Calculated properties

[transition-state theory on r2SCAN+rVV10] amorphous SiO2 with 4.1 OH per nm², bis(ethylcyclopentadienyl)ruthenium adsorbed on a full inhibitor layer of pivalic acid (bound by tBuCOOH + OH* → C5H9O2* + H2O; 2.8 per nm²), less one molecule per cell,, 1.45 nm² cell, gas at 10 Pa (remark: not checked against measurements; one patch of a glass that a learned potential made; the slab has a lower form; with estimated vibrations): log10 of the equilibrium site occupancy (fraction of sites) by the intact molecule at 250 °C, neglecting reactions = -6.0